First-principles data

Within LDA on r2SCAN+rVV10 geometries, a freestanding HfO2 membrane with (001) faces and 6 cation layers, derived from the polar oIII polymorph (Pca2_1) (polar axis along c, 1×2 supercell, 1 O²⁻ transferred from the negative to the positive surface per 52 Å²) (remark: not checked against measurements) is found to have a surface energy (mean of both faces) of 2.2 J/m2, an energy relative to the bulk monoclinic (P21/c) phase of 654.4 meV per cation, an energy of the crystal that it was cut from relative to the bulk monoclinic (P21/c) phase of 48.6 meV per cation and a vacuum level at the polarization's positive face minus that at its negative face of -0.49 eV.